DFT results

[PBE] ordered Ta0.5Nb0.5N (P321), uniaxial [1-100] strain of -0.75%: density of states within about 0.4 eV of the Fermi level = 0.116 states/eV per atom